Computed values

amorphous InGaZnO_x (In/Ga/Zn molar ratio 2/1/1), O atom (bonded to 2 In and 2 Zn; 2.56 Å from the defect) at interstitial H (charge -1; as H on metal; nearest metals Zn at 1.7 Å, Zn at 1.8 Å, In at 2.1 Å, In at 3.1 Å and In at 3.3 Å) by r²SCAN (remark: not checked against measurements; a learned potential made the glass; usually not the lowest form at this charge; without the cell's charged background, about 0.2 eV higher per unit of positive charge; with the core hole its sign may differ) -> initial-state ΔBE(O 1s) vs. the O mean in the defect-free film -0.39 eV, initial-state chemical shift of the O 1s XPS binding energy from the same atom's defect-free value -0.12 eV
model native oxide of Cu: Cu2O(100), bridging OH coverage 5.6 per nm², reaction O-H* + Hf(NMe2)4 → O-Hf(NMe2)3* + HNMe2 (Hf(NMe2)4 = tetrakis(dimethylamido)hafnium) at a full inhibitor layer of ethanol (bound by EtOH + OH* → C2H5O* + H2O; 5.6 per nm²), less one molecule per cell,, 1.43 nm² surface unit cell, gas-phase pressure of 10 Pa by transition-state theory on optB88-vdW//r2SCAN+rVV10 (remark: not checked against measurements; with estimated vibrations) -> Arrhenius activation energy of the reaction from the adsorbed state at 250 °C 1.12 eV, decadic logarithm of the rate coefficient in s⁻¹ for reaction out of the adsorbed state at 250 °C -2.0, log10 of the backward rate constant (s⁻¹) at 250 °C 8.4, log10 of the reaction probability per impingement at T = 250 °C -13.9
C2H2* ⟶ CHC* + H* at the Si-terminated (011) facet of PtSi (lattice constants b < a < c) by rev-vdW-DF2 (remark: not checked against measurements) -> ΔE_rxn (species adsorbed separately) 0.66 eV
MoOI2 adsorbed on Mo(110) precovered with 8.0 O per nm², 1.12 nm² cell by r2SCAN+rVV10//rev-vdW-DF2 (remark: the same calculation in rev-vdW-DF2 missed its lab check on clean surfaces; the layer rearranges into a higher form than its reference, and a lower one may exist; an adsorbed state may be short-lived) -> coverage-induced change in adsorption energy from the clean surface (positive if weaker) 1.77 eV
perovskite-phase SrTiO3, (110) film at +0.5% biaxial strain, space group Cc, pseudocubic axes a ≤ b by PBEsol (remark: not checked against measurements) -> unit-cell dimension a 3.895 Å, length of lattice vector b 3.895 Å, lattice parameter c 3.912 Å, formula-unit volume 59.36 Å3, average cation–anion–cation bond angle between linked octahedra 170.1 °, maximum deviation of the cell angles from 90° 0.5 °
adsorbed CHCHCCH on Ir(211) by RPBE//rev-vdW-DF2 (remark: the same calculation in rev-vdW-DF2 missed its lab check) -> formation energy referenced to gas-phase CH4 and H2 4.87 eV
non-crystalline In-Ga oxide of metal composition In:Ga = 3:1, In atom (bonded to 6 O at 2.13 to 2.26 Å), no defects, quench #2 by r²SCAN (remark: such values missed their lab check, which had only other elements; a learned potential made the glass) -> ¹¹⁵In nuclear quadrupole coupling constant (C_Q) -175 MHz, asymmetry parameter η of the electric field gradient tensor 0.67
gas-phase ion-pair formation e⁻ + Ga(O)Me → GaMe⁺ + O⁻ + e⁻ by CCSD(T)//ωB97X-D3(BJ) (remark: not checked against measurements) -> thermochemical threshold at 0 K 10.94 eV
gaseous N2O, name: nitrous oxide by PBE0-D3(BJ)//ωB97X-D3(BJ) -> vertical ionization energy 12.84 eV, adiabatic IP 12.77 eV
monoclinic gallium(III) oxide, Ga_i, global-minimum configuration found for each charge state by DD-r2SCAN (remark: not checked against measurements) -> lowest principal value of the elastic dipole tensor for q = +1, E_F = E_VBM (positive = expansive) 20.9 eV, elastic dipole tensor, middle principal component, q = +1, E_F at VBM, positive if the defect expands the lattice 21.8 eV, highest elastic dipole principal value for the defect with charge +1, Fermi level at the top of the valence band (expansion positive) 25.8 eV
O interstitial in amorphous In-Ga-Zn-O (In:Ga:Zn = 1:4:1), at a site where it rests at charge 0 as a peroxide ion, with O bonded to Ga at 2.06 Å, In at 2.26 Å, Zn at 2.29 Å, and O bonded to Ga at 1.97 Å, In at 2.17 Å by r²SCAN (remark: a learned potential made the glass; not checked against measurements, and a related check on crystals missed; one site in one model) -> charge-state transition level (0/2−) referenced to the VBM 1.18 eV
β-Si3N4(10-10) with a mixed termination of 4.5 NH2 nm⁻² and 4.5 NH nm⁻², etch step (*N)3Si(NH2) + HF(g) → (*N)3SiF + NH3(g) (HF replacing NH2, with a neighbouring group of the surface as the proton's relay), simulation cell of 1.32 nm² by RPBE//r2SCAN+rVV10 (remark: not checked against measurements) -> E_ads of the reactant (negative if bound) -0.51 eV, energy of the separated products relative to the separated reactants -1.19 eV, ΔE_rxn from isolated reactants to adsorbed products (before desorption) -1.21 eV, desorption energy E_des of the volatile product 0.01 eV
Si4O5N2 (amorphous), reaction Si-O + HF → Si-F + H-O of one molecule with one Si-O bond, a single typical 1.62 Å bond between the attacked Si (bound to 4 O) and the leaving O (bound to 2 Si, bond angle 131°) by r2SCAN+rVV10 (remark: a learned potential made the glass) -> calculated E_g (Γ point, unreacted cell without the molecule) 4.91 eV, calculated cell bandgap at the Γ point with the molecule adjacent, prior to reaction 4.88 eV, calculated zone-center band gap of the transition-state supercell 4.90 eV, calculated supercell band gap at Γ in the product state 4.92 eV
gaseous NbFCl4, name: tetrachlorofluoroniobium by binary-encounter-Bethe (BEB) theory on Hartree-Fock orbitals with an ωB97M-V threshold (remark: not checked against measurements; Hartree-Fock's electronic state may differ from DFT's) -> total cross section for ionization by electron impact at 12 eV 0.111 Å², total cross section for ionization by electron impact at 15 eV 1.15 Å², total cross section for ionization by electron impact at 20 eV 4.80 Å², total cross section for ionization by electron impact at 30 eV 10.1 Å², total cross section for ionization by electron impact at 50 eV 14.6 Å², total cross section for ionization by electron impact at 70 eV 15.8 Å²
H scission step AlH2(N(CH3)3)* → AlH(N(CH3)3)* + H* on the (111) facet of Ni by RPBE//rev-vdW-DF2 -> activation energy from the adsorbed reactant 0.01 eV
N_O defect in a-In-Ga-O (In/Ga = 2/1), averaged over sites by DD-PBE0 (remark: a learned potential made the glass; not checked against measurements, and a related check on crystals missed; a single hole may be bound too weakly) -> effective U of the defect -0.03 eV
perovskite SrTiO3:Ba (1 Ba_Sr per 4 f.u.), (001) film clamped to the lattice of SrVO3, space group Cmm2 by PBEsol (remark: not checked against measurements; for one orientation of the dopants) -> ΔE_strain relative to the unstrained structure 78.0 meV per formula unit, in-plane stress (σ_xx + σ_yy)/2 (tensile positive) -7.9 GPa, epitaxial strain (biaxial, positive if tensile) -2.74 %
non-crystalline Ga-Zn oxide of metal composition Ga:Zn = 5:1, Zn atom (bonded to 4 O; 3.85 Å from the defect) at interstitial H (charge -1; as a hydroxyl; nearest metals Zn at 2.4 Å, Ga at 2.4 Å, Ga at 2.9 Å, Ga at 3.1 Å and Ga at 3.6 Å) by r²SCAN (remark: such values missed their lab check; a learned potential made the glass; metals trap two of the electrons, and in HSE06 such forms are almost never as stable as charge +1; includes a lasting rearrangement of the glass) -> ⁶⁷Zn quadrupolar coupling constant C_Q -20.0 MHz, asymmetry parameter η of the electric field gradient tensor 0.70
an isolated pair of neutral Ca and Re atoms, lowest electronic state found, relative to the separate atoms by scalar-relativistic r2SCAN (remark: not checked against measurements) -> interatomic potential energy U(r) at r = 0.7 Å 632.5 eV, interatomic potential energy U(r) at r = 0.8 Å 373.1 eV, interatomic potential energy U(r) at r = 0.9 Å 224.9 eV
amorphous In-Ga-Zn oxide (In:Ga:Zn = 4:2:3), O atom (bonded to 2 In and 1 Zn; 3.72 Å from the defect) at an O vacancy holding two H (charge 0; as two H on metals; the missing O was bonded to 3 In; nearest metals In at 1.9 Å, In at 2.2 Å, In at 2.3 Å, Zn at 2.9 Å and Zn at 3.2 Å) by r²SCAN (remark: not checked against measurements; a learned potential made the glass; with the core hole its sign may differ) -> initial-state ΔBE(O 1s) vs. the O mean in the defect-free film -0.35 eV, initial-state chemical shift of the O 1s XPS binding energy from the same atom's defect-free value -0.02 eV
first transition state for cleavage of the Si-N bond in the silicon nitride cluster model Si(NH2)2F-NHSiH3 by aqueous HF2⁻, 3 further explicit waters, etchant at 1 mol/L, associative path; at this point: Si-F forms by B3LYP-D4/C-PCM -> Si–N distance to the leaving group 1.687 Å, magnitude of the imaginary frequency ν‡ 83 1/cm, incipient Si–F bond length 2.679 Å, angle of the bond being formed to the leaving-group bond 81 °
free pair of neutral carbon and calcium atoms, lowest-energy state found, classical scattering from the repulsive branch, C incident on Ca at rest, as a function of laboratory energy by scalar-relativistic r2SCAN (remark: not checked against measurements) -> elastic stopping cross section at 130 eV 90.6 eV Å², elastic stopping cross section at 390 eV 154 eV Å², elastic stopping cross section at 1300 eV 213 eV Å², elastic stopping cross section at 3899 eV 248 eV Å²
the gas-phase ion-pair formation e⁻ + SeMeBr → SeBr⁻ + CH3⁺ + e⁻ by PBE0-D3(BJ)//ωB97X-D3(BJ) (remark: not checked against measurements) -> thermochemical threshold at 0 K 10.16 eV
gas-phase dissociation Ti(NH2)3(NMe2) → Ti(NH2)2(NMe2) + NH2 by PBE0-D3(BJ)//ωB97X-D3(BJ) (remark: not checked against measurements) -> BDE at 0 K 3.57 eV
H interstitial near the interface of SiO2 and Si0.5Ge0.5(001) strained to Si, 5.6 Å into the amorphous SiO2 from interface 1, bonded to 1 O at charge +1, bonded to 1 Si at charge -1, Fermi level at the VBM of Si0.5Ge0.5, against H2 molecules by HSE06 (remark: one site in one model; not checked against measurements) -> E_form(q = +1) 1.37 eV, E_form(q = 0) 2.48 eV
W(110) bearing a Cp adlayer, in-plane cell area 1.78 nm² by RPBE//rev-vdW-DF2 (remark: not checked against measurements) -> average formation energy per adsorbed species at 3.9 per square nanometre, relative to CH4 and H2 in the gas phase 6.19 eV
W-for-Ti substitution in amorphous TiN, averaged over sites by RPBE on r2SCAN geometries (remark: not checked against measurements; a learned potential made the glass; sites were chosen for an easy hop of the host's atom) -> binding energy to a neighboring Ti vacancy (positive = attractive) 0.00 eV
initially bare TiN(100), then modified (N replaced by 2 O: 1.4 per nm²), recoil ejection of TiO from the surface, kick along the outward normal to the group TiO as a whole, which has 4 Ti-N and 1 Ti-O bonds to the surface and whose Ti lies 1.65 Å below the highest atom, 0.71 nm² cell at 0 K by r2SCAN+rVV10 on r2SCAN geometries (remark: not checked against measurements) -> unrelaxed removal energy of neutral TiO (all atoms fixed) 7.67 eV
aluminum nitride, Ir_Al, in the q = +2 charge state by r²SCAN -> smallest eigenvalue of the on-site force-constant matrix of Ir 16.1 eV/Å², intermediate principal value of the onsite force-constant tensor Φ_ii of the iridium atom 31.6 eV/Å², maximum principal value of the onsite force-constant tensor Φ_ii of the iridium atom 31.6 eV/Å²
free pair of neutral molybdenum and palladium atoms, lowest-lying state found, measured from the free-atom dissociation limit by scalar-relativistic r2SCAN (remark: not checked against measurements) -> interatomic potential energy U(r) at r = 0.3 Å 11328.1 eV, interatomic potential energy U(r) at r = 0.35 Å 7784.6 eV, interatomic potential energy U(r) at r = 0.4 Å 5389.5 eV, interatomic potential energy U(r) at r = 0.45 Å 3808.1 eV, interatomic potential energy U(r) at r = 0.5 Å 2783.1 eV, interatomic potential energy U(r) at r = 0.6 Å 1589.9 eV
one W atom adsorbed on 6% biaxially tensile-strained free-standing pristine graphene, at the saddle point for penetration through the sheet by r2SCAN+rVV10 -> atom-to-midplane distance of the sheet 0.04 Å, W Bader charge 1.68 e, minimum W–C separation 1.99 Å, sheet distortion energy (E_dist) 10.52 eV
F/SiO2(0001) (α-quartz, F coverage 9.7 nm⁻²), etch step (*O)2SiF2 + CF2(g) → (*O)SiF2-CF2-*O (CF2 inserting into the Si-O back bond), simulation cell of 1.44 nm² by transition-state theory on rev-vdW-DF2//r2SCAN+rVV10 (remark: r2SCAN+rVV10 missed its lab check on barriers) -> log10 reaction rate (s⁻¹ per free site, from gas, 1 Torr, 25 °C) -9.7, log10 reaction rate (s⁻¹ per free site, from gas, 1 Torr, 250 °C) -5.3, log10 reaction rate (s⁻¹ per free site, from gas, 1 Torr, 600 °C) -2.8, log10 k (k in s⁻¹, reaction from the adsorbed state, 25 °C) -1.7, log10 k (k in s⁻¹, reaction from the adsorbed state, 250 °C) 3.5